Calculated properties

| Crystal | System | Functional | Remark | Br 3d5/2 XPS chemical shift referenced to the Br atom bonded to H in the free HBr molecule [eV] | Br 3d5/2 CLS in the initial-state approximation, relative to Br bonded to H in isolated HBr molecules [eV] | Core-hole screening part of the Br 3d5/2 CLS relative to Br bonded to H in an isolated HBr molecule [eV] |
|---|---|---|---|---|---|---|
| F/a-HfO2 at 6.7 F atoms nm⁻² | Br atom (bonded to H, and to Hf of the surface; donating an H bond to F) of intact adsorbed HBr, adsorbed at an areal density of 0.84/nm² | r²SCAN ΔSCF on r²SCAN+rVV10 geometries | not checked against measurements; one small patch, and a learned potential made the glass; the surface is metastable, as it has a lower form; at best metastable, as a reacted form is lower; a bond of the surface opens | -1.60 | 0.22 | -1.82 |